DFT results

When the reaction C4H9S* + H2 → BuSH + H* at a full inhibitor layer of butanethiol (bound by BuSH + OH* → C4H9S* + H2O; 3.8 per nm²) on Ru(0001) surface covered by disordered RuO2 with 3.8 OH/nm² (Ru native-oxide model) (A = 1.57 nm², P = 10 Pa) is calculated with transition-state theory on rev-vdW-DF2//r²SCAN+rVV10 (remark: r2SCAN+rVV10 missed its lab check on layers' densities and losses; a structure isn't fully relaxed; its electronic state is in doubt; one patch of a glass that a learned potential made; other bonds change too), the log10 kr (reverse reaction, kr in s⁻¹) at 250 °C is 5.4, the −kB d ln k_des/d(1/T) of the gaseous product at 250 °C is 1.68 eV and the decadic logarithm of the rate constant for release of the gaseous product from the surface in s⁻¹ at 250 °C is 2.9.
When (cyclopentadienyl)tris(dimethylamido)hafnium adsorbed on (101)-oriented α-cristobalite SiO2 capped with 4.9 NH2 per nm² of surface (simulation cell cross-section 1.63 nm²) is calculated with HSE06-D3(BJ)//r²SCAN+rVV10 (remark: not checked against measurements; the slab has a lower form; the surface is metastable, as it has a lower form), the E_ads of the molecule (negative = bound) is -0.95 eV.
We ran transition-state theory on rev-vdW-DF2//r²SCAN+rVV10 on the reaction [C2F3O2]* + Mo(CO)6 → [C2F3O2]Mo(CO)5* + CO at a full inhibitor layer of CF3COOH (bound by CF3COOH → C2O2F3* + ½ H2; 5.6 per nm²), less one molecule per cell, on bare TiN(100) surface (A = 1.78 nm², P = 10 Pa) (remark: not checked against measurements; from a constrained structure, not a true saddle; with estimated vibrations) and found that its log10 k_fwd (k_fwd in s⁻¹, adsorbed reactant) at 250 °C is -39.1.
When the reaction [C3H4F3S]* + HfCl4 → Cl* + [C3H4F3S]HfCl3 at a full inhibitor layer of CF3C2H4SH (bound by CF3C2H4SH → C3H4SF3* + ½ H2; 6.1 per nm²) on clean (111) facet of Cu (A = 1.48 nm², P = 10 Pa) is calculated with transition-state theory on optB88-vdW//r²SCAN+rVV10 (remark: not checked against measurements; a higher saddle may lie on the way; a surface atom is drawn up, over an unknown barrier; an inhibitor lifts off the surface, over an unknown barrier; from a constrained structure, not a true saddle; the products lie above the transition state; the separated products may be too high; with estimated vibrations), the common logarithm of the net per-site reaction rate in s⁻¹ at 150 °C, competition from other reactions ignored is -21.8, the common logarithm of the net per-site reaction rate in s⁻¹ at 250 °C, competition from other reactions ignored is -16.6 and the common logarithm of the net per-site reaction rate in s⁻¹ at 350 °C, competition from other reactions ignored is -13.6.
We ran r²SCAN+rVV10 on tricarbonyl(trimethylenemethane)ruthenium adsorbed on a full inhibitor layer of 1-hexene (bound by BuCHCH2 → C6H11* + ½ H2; 4.4 per nm²), less one molecule per cell, on clean (0001) facet of Ru (simulation cell cross-section 1.57 nm²) (remark: not checked against measurements; it binds more strongly between the inhibitors) and found that its E_ads of the molecule (negative = bound) is -0.88 eV.
When the reaction [C4H9S]* + MoO2Br2 → Br* + [C4H9S]MoO2Br* at a full inhibitor layer of butanethiol (bound by BuSH → C4H9S* + ½ H2; 5.9 per nm²) on clean (110) facet of Mo (A = 1.54 nm², P = 10 Pa) is calculated with transition-state theory on r²SCAN+rVV10 (remark: not checked against measurements; from a constrained structure, not a true saddle; other bonds change too; the adsorbed precursor is ionized, so this holds only at about one per cell; the top may be a constrained point on the way into the layer; with estimated vibrations), the common logarithm of the net per-site reaction rate in s⁻¹ at 250 °C, competition from other reactions ignored is -12.2, the common logarithm of the net per-site reaction rate in s⁻¹ at 400 °C, competition from other reactions ignored is -9.7 and the common logarithm of the net per-site reaction rate in s⁻¹ at 550 °C, competition from other reactions ignored is -8.0.
When bis(ethylcyclopentadienyl)ruthenium adsorbed on ZnO(0001) (wurtzite, hydroxylated, bridging OH 5.6/nm²) (A = 1.08 nm², P = 10 Pa) is calculated with transition-state theory on rev-vdW-DF2//r²SCAN+rVV10 (remark: not checked against measurements; the polar slab has an unscreened field), the log10 θeq of the intact molecule at 250 °C, neglecting reactions is -6.3.
We ran optB88-vdW//r²SCAN+rVV10 on the reaction Mo(cht)(CO)2* + H2 → MoH(CO)2(cht·H)* on β-Si3N4(0001) with 6.0 OH and 6.0 NH per nm², carrying the product of Mo(cht)(CO)3 → Mo(cht)(CO)2* + CO (simulation cell cross-section 1.50 nm²) (remark: not checked against measurements; an approximate top, which may be no true saddle; the precursor's own reaction is doubtful; the slab has a lower form) and found that its activation energy Ea referenced to the adsorbed state is 1.32 eV and its TS energy relative to separated reactants is 1.22 eV.
When HfCl4 adsorbed on a full inhibitor layer of butyltrihydroxysilane (bound by Si(nBu)(OH)3 + OH* → SiC4H11O3* + H2O; 4.2 per nm²), less one molecule per cell, on amorphous HfO2 with 6.7 OH/nm² (simulation cell cross-section 1.19 nm²) is calculated with transition-state theory on rev-vdW-DF2//r²SCAN+rVV10 (remark: not checked against measurements; one patch of a glass that a learned potential made; the reference layer relaxed to a lower form; with estimated vibrations), the activation energy for molecular desorption from the Arrhenius equation at 250 °C is 1.37 eV, the log10 k_des (k_des in s⁻¹) for desorption of the intact molecule at 150 °C is 1.0, the log10 k_des (k_des in s⁻¹) for desorption of the intact molecule at 250 °C is 4.1 and the log10 k_des (k_des in s⁻¹) for desorption of the intact molecule at 350 °C is 6.2.
We ran rev-vdW-DF2//r²SCAN+rVV10 on the reaction Hf(OtBu)4 → Hf(OtBu)3* + OtBu* (Hf(OtBu)4 = tetrakis(tert-butoxo)hafnium) at a full inhibitor layer of butanethiol (bound by BuSH → C4H9S* + ½ H2; 6.1 per nm²) on clean (110) facet of W (simulation cell cross-section 1.48 nm²) (remark: not checked against measurements; a surface atom is drawn up, over an unknown barrier; from a constrained structure, not a true saddle) and found that its TS energy relative to separated reactants is 9.83 eV, its activation energy Ea referenced to the adsorbed state is 10.38 eV and its ΔETS, inhibited minus uninhibited surface, each at its best site is 12.07 eV.
We ran transition-state theory on r²SCAN+rVV10 on the reaction Ru(chd)(CO)2* + H2 → Ru(chd)(CO)2(H2) (which leaves the surface) on amorphous Al2O3 at an OH density of 7.2 per nm² with adsorbed Ru(chd)(CO)2*, formed by loss of CO from Ru(chd)(CO)3 (A = 1.11 nm², P = 10 Pa) (remark: not checked against measurements; one patch of a glass that a learned potential made; the saddle may be that of another motion; the slab has a lower form) and found that its common logarithm of the net per-site reaction rate in s⁻¹ at 150 °C, competition from other reactions ignored is -4.0, its common logarithm of the net per-site reaction rate in s⁻¹ at 250 °C, competition from other reactions ignored is -2.4, its common logarithm of the net per-site reaction rate in s⁻¹ at 350 °C, competition from other reactions ignored is -1.3 and its common logarithm of the net per-site reaction rate in s⁻¹ at 450 °C, competition from other reactions ignored is -0.5.
We ran transition-state theory on optB88-vdW//r²SCAN+rVV10 on the reaction CoCp2 → C10H9Co* + H* (by C-H scission; CoCp2 = bis(cyclopentadienyl)cobalt) at a full inhibitor layer of acetic acid (bound by AcOH → C2H3O2* + ½ H2; 6.8 per nm²), less one molecule per cell, on clean (0001) facet of Co (A = 1.47 nm², P = 10 Pa) (remark: not checked against measurements; the inhibitors move aside, over an unknown barrier; with estimated vibrations) and found that its log10 kr (reverse reaction, kr in s⁻¹) at 250 °C is 8.7 and its log10 of the reaction probability per surface collision at 250 °C is -9.1.